Simulation summary

PtZn<sub>4</sub> (space group I4/m, No. 87) (start: PBEsol) was studied in G₀W₀@PBEsol, where its G0W0/PBEsol hot-electron lifetime at 2 eV equals 14.6 fs, its PBEsol+G₀W₀ inelastic mean free path (IMFP) of 2 eV electrons equals 15.4 nm, its PBEsol+G0W0 quasiparticle lifetime of holes 2 eV below the Fermi level equals 12.8 fs, its inelastic mean free path λ<sub>h</sub> for holes at 2 eV from one-shot GW with a PBEsol starting point equals 7.9 nm and its PBEsol+G₀W₀ inelastic mean free path (IMFP) of 5 eV electrons equals 3.8 nm.
Within G₀W₀@PBEsol, Hf<sub>2</sub>CN (space group R-3m, No. 166) (start: PBEsol) is found to have a G0W0/PBEsol hot-electron lifetime at 2 eV of 9.8 fs, a PBEsol+G₀W₀ inelastic mean free path (IMFP) of 2 eV electrons of 9.7 nm, a PBEsol+G0W0 quasiparticle lifetime of holes 2 eV below the Fermi level of 22.5 fs, an inelastic mean free path λ<sub>h</sub> for holes at 2 eV from one-shot GW with a PBEsol starting point of 12.9 nm and a PBEsol+G₀W₀ inelastic mean free path (IMFP) of 5 eV electrons of 1.6 nm.
Fe4NiPt (space group P3m1) was studied in G₀W₀@PBEsol, where its G0W0/PBEsol hot-electron lifetime at 2 eV equals 2.2 fs, its PBEsol+G₀W₀ inelastic mean free path (IMFP) of 2 eV electrons equals 0.8 nm, its PBEsol+G₀W₀ inelastic mean free path (IMFP) of 5 eV electrons equals 1.1 nm, its PBEsol+G0W0 quasiparticle lifetime of holes 2 eV below the Fermi level equals 2.7 fs, its inelastic mean free path λ<sub>h</sub> for holes at 2 eV from one-shot GW with a PBEsol starting point equals 0.4 nm and its ratio of majority-spin to minority-spin electron inelastic mean free paths at 2 eV (G0W0 on PBEsol) equals 31.6.
Mn<sub>3</sub>Fe<sub>4</sub>Co<sub>8</sub>Ga (space group Pm-3m, No. 221) (start: PBEsol) was studied in G₀W₀@PBEsol, where its G0W0/PBEsol hot-electron lifetime at 2 eV equals 4.1 fs, its PBEsol+G₀W₀ inelastic mean free path (IMFP) of 2 eV electrons equals 1.2 nm, its PBEsol+G0W0 quasiparticle lifetime of holes 2 eV below the Fermi level equals 4.5 fs, its inelastic mean free path λ<sub>h</sub> for holes at 2 eV from one-shot GW with a PBEsol starting point equals 0.5 nm, its PBEsol+G₀W₀ inelastic mean free path (IMFP) of 5 eV electrons equals 1.0 nm and its ratio of majority-spin to minority-spin electron inelastic mean free paths at 2 eV (G0W0 on PBEsol) equals 23.1.
Fe3Ni2 (space group I4/mmm) was studied in G₀W₀@PBEsol, where its G0W0/PBEsol hot-electron lifetime at 2 eV equals 3.3 fs, its PBEsol+G₀W₀ inelastic mean free path (IMFP) of 2 eV electrons equals 1.1 nm, its PBEsol+G₀W₀ inelastic mean free path (IMFP) of 5 eV electrons equals 1.3 nm, its PBEsol+G0W0 quasiparticle lifetime of holes 2 eV below the Fermi level equals 2.0 fs, its inelastic mean free path λ<sub>h</sub> for holes at 2 eV from one-shot GW with a PBEsol starting point equals 0.4 nm and its ratio of majority-spin to minority-spin electron inelastic mean free paths at 2 eV (G0W0 on PBEsol) equals 22.3.
Within G₀W₀@PBEsol, Fe8Co3Pt (space group I4/mmm) (start: PBEsol) is found to have a G0W0/PBEsol hot-electron lifetime at 2 eV of 3.2 fs, a PBEsol+G₀W₀ inelastic mean free path (IMFP) of 2 eV electrons of 1.0 nm, a PBEsol+G0W0 quasiparticle lifetime of holes 2 eV below the Fermi level of 4.7 fs, an inelastic mean free path λ<sub>h</sub> for holes at 2 eV from one-shot GW with a PBEsol starting point of 0.6 nm, a PBEsol+G₀W₀ inelastic mean free path (IMFP) of 5 eV electrons of 1.1 nm and a ratio of majority-spin to minority-spin electron inelastic mean free paths at 2 eV (G0W0 on PBEsol) of 29.6.
Within G₀W₀@PBEsol, Pt<sub>2</sub>Ag<sub>4</sub>Zn (space group I4/mmm, No. 139) (start: PBEsol) is found to have a G0W0/PBEsol hot-electron lifetime at 2 eV of 11.2 fs, a PBEsol+G₀W₀ inelastic mean free path (IMFP) of 2 eV electrons of 13.0 nm, a PBEsol+G0W0 quasiparticle lifetime of holes 2 eV below the Fermi level of 6.0 fs, an inelastic mean free path λ<sub>h</sub> for holes at 2 eV from one-shot GW with a PBEsol starting point of 1.7 nm and a PBEsol+G₀W₀ inelastic mean free path (IMFP) of 5 eV electrons of 3.1 nm.
Within G₀W₀@PBEsol, MgHf3N4 (space group Pm-3m) (start: PBEsol) is found to have a G0W0/PBEsol hot-electron lifetime at 2 eV of 9.1 fs, a PBEsol+G₀W₀ inelastic mean free path (IMFP) of 2 eV electrons of 6.7 nm, a PBEsol+G0W0 quasiparticle lifetime of holes 2 eV below the Fermi level of 7.7 fs, an inelastic mean free path λ<sub>h</sub> for holes at 2 eV from one-shot GW with a PBEsol starting point of 5.9 nm and a PBEsol+G₀W₀ inelastic mean free path (IMFP) of 5 eV electrons of 1.5 nm.
Fe2Pd (space group Fd-3m) was studied in G₀W₀@PBEsol, where its G0W0/PBEsol hot-electron lifetime at 2 eV equals 3.1 fs, its PBEsol+G₀W₀ inelastic mean free path (IMFP) of 2 eV electrons equals 0.9 nm, its PBEsol+G₀W₀ inelastic mean free path (IMFP) of 5 eV electrons equals 1.1 nm, its PBEsol+G0W0 quasiparticle lifetime of holes 2 eV below the Fermi level equals 3.3 fs, its inelastic mean free path λ<sub>h</sub> for holes at 2 eV from one-shot GW with a PBEsol starting point equals 0.6 nm and its ratio of majority-spin to minority-spin electron inelastic mean free paths at 2 eV (G0W0 on PBEsol) equals 10.4.